Computed values

We ran r2SCAN+rVV10 on a surface Ni atom (bonded to 4 Si, and to N and Co of the adsorbate; level with the adsorbate-free surface's top heavy atom) beside intact adsorbed Co(CO)3(NO) on bare NiSi(010), in the setting Pnma, whose b is the shortest axis (coverage 0.89 per nm²) (remark: the thin slab distorts; the surface is metastable, as it has a lower form; partly dissociated, with a bond stretched by over 18%; a bond of the surface opens) and found that its shortest Ni–Si bond length is 2.28 angstrom, its maximum bond distance r_max(Ni–Si) is 2.34 angstrom, its Ni–N bond length to the adsorbate is 2.01 angstrom and its Ni–Co bond length to the adsorbate is 2.63 angstrom.